Computed values

[HSE06 on r2SCAN geometries] amorphous In-Zn oxide (In:Zn = 1:3), hydroxyl's H at interstitial H (charge -1; with two electrons trapped on metals) (remark: such values missed their lab check, which had only other elements; a learned potential made the glass; most sites may ionize in a larger cell; most sites include a lasting rearrangement of the glass; most sites are probably less stable than at charge +1): ²H nuclear quadrupole coupling constant C_Q (mean absolute value, 29 sites) = 0.232 MHz, lower end of the range of ²H C_Q magnitudes at 29 sites = 0.091 MHz, upper end of the range of ²H C_Q magnitudes at 29 sites = 0.303 MHz, ²H NQCC (C_Q) magnitude scatter (1σ, N = 29 sites) = 0.054 MHz, magnitude of the ²H NQCC C_Q, 3-site average for O–H groups bound through O to 2 In and 1 Zn = 0.206 MHz, magnitude of the ²H NQCC C_Q, 14-site average for O–H groups bound through O to 1 In and 2 Zn = 0.225 MHz
[LAK on r2SCAN geometries] a-InGaZnO (In:Ga:Zn = 1:3:6), hydroxyl's H at interstitial H (charge +1) (remark: such values missed their lab check, which had only other elements; a learned potential made the glass; some sites aren't minima in HSE06; some sites include a lasting rearrangement of the glass): magnitude of the ²H NQCC C_Q, 3-site average for O–H groups bound through O to 1 In and 1 Zn = 0.259 MHz, magnitude of the ²H NQCC C_Q, 6-site average for O–H groups bound through O to 1 In and 2 Zn = 0.216 MHz, site-averaged ²H quadrupolar coupling magnitude abs(C_Q) over 8 sites with the host O bonded to 3 Zn = 0.213 MHz
[r2SCAN meta-GGA] amorphous In-Ga-Zn oxide (In:Ga:Zn = 2:1:3), hydroxyl's H at interstitial H (charge +1) (remark: such values missed their lab check, which had only other elements; a learned potential made the glass; some sites include a lasting rearrangement of the glass): size of the quadrupole coupling C_Q of ²H (mean over the 5 sites where its O is bonded to 1 In, 1 Ga and 1 Zn) = 0.248 MHz, magnitude of the ²H NQCC C_Q, 5-site average for O–H groups bound through O to 1 In and 2 Zn = 0.202 MHz, site-averaged ²H quadrupolar coupling magnitude abs(C_Q) over 5 sites with the host O bonded to 3 Zn = 0.229 MHz
[LAK on r2SCAN geometries] InGaZnO₄ (amorphous), H on metal at an O vacancy holding one H (charge -1; with two electrons trapped on metals) (remark: such values missed their lab check, which had only other elements; a learned potential made the glass; most sites may ionize in a larger cell; some sites aren't minima in HSE06; some sites include a lasting rearrangement of the glass; most sites are probably less stable than at charge +1): ²H nuclear quadrupole coupling constant C_Q (mean absolute value, 66 sites) = 0.068 MHz, lower end of the range of ²H C_Q magnitudes at 66 sites = 0.030 MHz, upper end of the range of ²H C_Q magnitudes at 66 sites = 0.105 MHz, ²H NQCC (C_Q) magnitude scatter (1σ, N = 66 sites) = 0.016 MHz, ²H NQCC magnitude abs(C_Q), averaged over the 7 sites where it is bonded to 1 Ga = 0.080 MHz, site-averaged ²H quadrupolar coupling magnitude abs(C_Q) over 14 sites bonded to 1 Ga and 1 Zn = 0.074 MHz